First-principles data

* addition RuOF$_4$(g) + CH$_3$OH(g) → Ru(CH$_3$O)(OH)F$_4$(g): PBE0-D3(BJ)//ωB97X-D3(BJ) (remark: not checked against measurements; spin-contaminated) singlet TS enthalpy relative to isolated reactants (T = 298 K) 105.0 kJ mol⁻¹